Computed values

Calculations on Ag3Al4 in #166 with r2SCAN+D4, from the optical spectrum yield a Drude plasma frequency of 7.23 eV.
With r2SCAN, from the optical spectrum, we obtain for BaGe in Cmcm a Drude plasma frequency of 1.85 eV.
With r2SCAN, from the optical spectrum, we obtain for Y2NiGe6 in #64 (wavelength: 633, thickness: 10) a Drude plasma frequency of 2.35 eV.
Calculations on Ni20Zn3B6 in #225 with r2SCAN, from the optical spectrum yield a Drude plasma frequency of 2.52 eV.